AuO (space group C2/m) by r²SCAN+rVV10 shifted to the HSE06 gap → zero-frequency electronic refractive index 3.31, clamped-ion dielectric permittivity ε(∞) 10.9, n at 589 nm 2.61, long-wavelength refractive-index anisotropy 1.623, birefringence at a wavelength of 589 nm 1.438, energy at which direct absorption first reaches 1 per micrometre 1.35 eV
manganese molybdate (space group I-4) by r²SCAN+U+rVV10 shifted to the HSE06 gap → zero-frequency electronic refractive index 1.63, clamped-ion dielectric permittivity ε(∞) 2.66, n at 589 nm 1.67, νd 20, energy at which direct absorption first reaches 1 per micrometre 4.46 eV, computed excess of the optical onset over the energy gap 0.14 eV [experiment: MnMoO4 (C2/m): refractive index = 2.11 (mean index, strongly birefringent)]
SrSn4Se5 (space group Immm) by r²SCAN+rVV10 shifted to the HSE06 gap → zero-frequency electronic refractive index 4.64, clamped-ion dielectric permittivity ε(∞) 21.5, n at 589 nm 4.96, long-wavelength refractive-index anisotropy 0.896, birefringence at a wavelength of 589 nm 0.615, energy at which direct absorption first reaches 1 per micrometre 0.57 eV
K2P (space group R-3m) by r²SCAN+rVV10 shifted to the HSE06 gap → zero-frequency electronic refractive index 2.48, clamped-ion dielectric permittivity ε(∞) 6.15, n at 589 nm 2.71, long-wavelength refractive-index anisotropy 0.280, birefringence at a wavelength of 589 nm 1.424, energy at which direct absorption first reaches 1 per micrometre 0.88 eV
C11H12Cl3NO3 (space group P-1) by r²SCAN+rVV10 shifted to the HSE06 gap → zero-frequency electronic refractive index 1.68, clamped-ion dielectric permittivity ε(∞) 2.82, n at 589 nm 1.71, long-wavelength refractive-index anisotropy 0.107, birefringence at a wavelength of 589 nm 0.117, νd 36
FrRbAu4P2 (space group I-4m2) by r²SCAN+rVV10 shifted to the HSE06 gap → zero-frequency electronic refractive index 2.92, clamped-ion dielectric permittivity ε(∞) 8.54, n at 589 nm 4.00, long-wavelength refractive-index anisotropy 0.462, birefringence at a wavelength of 589 nm 1.445, energy at which direct absorption first reaches 1 per micrometre 1.58 eV
BaSr2CrO5 (space group I4/mcm) by r²SCAN+U shifted to the HSE06 gap → zero-frequency electronic refractive index 1.93, clamped-ion dielectric permittivity ε(∞) 3.73, n at 589 nm 1.98, long-wavelength refractive-index anisotropy 0.072, birefringence at a wavelength of 589 nm 0.090, νd 25
C12H19BO4 (space group P-1) by r²SCAN+rVV10 shifted to the HSE06 gap → zero-frequency electronic refractive index 1.67, clamped-ion dielectric permittivity ε(∞) 2.79, n at 589 nm 1.70, long-wavelength refractive-index anisotropy 0.256, birefringence at a wavelength of 589 nm 0.295, νd 27
Ca2InRh3O8 (space group R3m) by r²SCAN shifted to the HSE06 gap → zero-frequency electronic refractive index 2.34, clamped-ion dielectric permittivity ε(∞) 5.46, n at 589 nm 2.66, long-wavelength refractive-index anisotropy 0.157, birefringence at a wavelength of 589 nm 0.270, energy at which direct absorption first reaches 1 per micrometre 2.08 eV
Cu2(SO4)3 (space group C2/c) by r²SCAN shifted to the HSE06 gap → zero-frequency electronic refractive index 2.59, clamped-ion dielectric permittivity ε(∞) 6.71, n at 589 nm 3.94, long-wavelength refractive-index anisotropy 0.626, birefringence at a wavelength of 589 nm 2.298, energy at which direct absorption first reaches 1 per micrometre 1.55 eV
CaPuF6 (space group Fm-3m) by r²SCAN shifted to the HSE06 gap → zero-frequency electronic refractive index 1.38, clamped-ion dielectric permittivity ε(∞) 1.91, n at 589 nm 1.39, νd 78, energy at which direct absorption first reaches 1 per micrometre 7.46 eV, computed excess of the optical onset over the energy gap 3.39 eV
TbTmO2(OH)2 (space group Pm) by r²SCAN shifted to the HSE06 gap → zero-frequency electronic refractive index 1.83, clamped-ion dielectric permittivity ε(∞) 3.36, n at 589 nm 1.86, long-wavelength refractive-index anisotropy 0.048, birefringence at a wavelength of 589 nm 0.049, νd 53
Tl2TcBrCl6 (space group P1) by r²SCAN+rVV10 shifted to the HSE06 gap → zero-frequency electronic refractive index 2.27, clamped-ion dielectric permittivity ε(∞) 5.17, n at 589 nm 2.44, long-wavelength refractive-index anisotropy 0.120, birefringence at a wavelength of 589 nm 0.847, energy at which direct absorption first reaches 1 per micrometre 1.79 eV
RbLiNpSe3 (space group Cmcm) by r²SCAN+rVV10 shifted to the HSE06 gap → zero-frequency electronic refractive index 2.33, clamped-ion dielectric permittivity ε(∞) 5.43, n at 589 nm 2.63, long-wavelength refractive-index anisotropy 0.277, birefringence at a wavelength of 589 nm 0.536, energy at which direct absorption first reaches 1 per micrometre 2.15 eV
Sr2GdOsO6 (space group P21/c) by r²SCAN shifted to the HSE06 gap → zero-frequency electronic refractive index 2.16, clamped-ion dielectric permittivity ε(∞) 4.65, n at 589 nm 2.28, long-wavelength refractive-index anisotropy 0.035, birefringence at a wavelength of 589 nm 0.078, energy at which direct absorption first reaches 1 per micrometre 2.80 eV
Cd2ZnSe3 (space group Imm2) by r²SCAN+rVV10 shifted to the HSE06 gap → zero-frequency electronic refractive index 2.49, clamped-ion dielectric permittivity ε(∞) 6.20, n at 589 nm 2.73, long-wavelength refractive-index anisotropy 0.013, birefringence at a wavelength of 589 nm 0.044, energy at which direct absorption first reaches 1 per micrometre 1.77 eV
Y(SeO3)2 (space group P21/c) by r²SCAN shifted to the HSE06 gap → zero-frequency electronic refractive index 2.26, clamped-ion dielectric permittivity ε(∞) 5.10, long-wavelength refractive-index anisotropy 0.484, birefringence at a wavelength of 589 nm 1.493, energy at which direct absorption first reaches 1 per micrometre 1.48 eV, computed excess of the optical onset over the energy gap 0.07 eV
C2H7O2N3 (space group P-1) by r²SCAN+rVV10 shifted to the HSE06 gap → zero-frequency electronic refractive index 1.69, clamped-ion dielectric permittivity ε(∞) 2.84, n at 589 nm 1.71, long-wavelength refractive-index anisotropy 0.279, birefringence at a wavelength of 589 nm 0.313, νd 36
Ni(NH3)2Br2 (space group C2/m) by r²SCAN+U+rVV10 shifted to the HSE06 gap → zero-frequency electronic refractive index 1.81, clamped-ion dielectric permittivity ε(∞) 3.27, n at 589 nm 1.85, long-wavelength refractive-index anisotropy 0.118, birefringence at a wavelength of 589 nm 0.136, νd 29
CuGaP2Cl4 (space group Ccce) by r²SCAN+rVV10 shifted to the HSE06 gap → zero-frequency electronic refractive index 2.00, clamped-ion dielectric permittivity ε(∞) 4.01, n at 589 nm 2.07, long-wavelength refractive-index anisotropy 0.105, birefringence at a wavelength of 589 nm 0.127, νd 21
Rb2PtPo2 (space group Immm) by r²SCAN shifted to the HSE06 gap + spin-orbit coupling → zero-frequency electronic refractive index 2.82, clamped-ion dielectric permittivity ε(∞) 7.95, n at 589 nm 3.36, long-wavelength refractive-index anisotropy 1.058, birefringence at a wavelength of 589 nm 2.011, energy at which direct absorption first reaches 1 per micrometre 1.51 eV
C20H24N2O10 (space group P-1) by r²SCAN+rVV10 shifted to the HSE06 gap → zero-frequency electronic refractive index 1.80, clamped-ion dielectric permittivity ε(∞) 3.25, n at 589 nm 1.88, long-wavelength refractive-index anisotropy 0.475, birefringence at a wavelength of 589 nm 0.605, νd 12
Li4TbDy3Te8 (space group R-3m) by r²SCAN+rVV10 shifted to the HSE06 gap → zero-frequency electronic refractive index 2.78, clamped-ion dielectric permittivity ε(∞) 7.73, n at 589 nm 3.18, long-wavelength refractive-index anisotropy 0.135, birefringence at a wavelength of 589 nm 0.271, energy at which direct absorption first reaches 1 per micrometre 2.77 eV
NaLaRhH5 (space group P4/nmm) by r²SCAN shifted to the HSE06 gap → zero-frequency electronic refractive index 3.13, clamped-ion dielectric permittivity ε(∞) 9.82, n at 589 nm 2.27, long-wavelength refractive-index anisotropy 0.133, birefringence at a wavelength of 589 nm 0.337, energy at which direct absorption first reaches 1 per micrometre 0.84 eV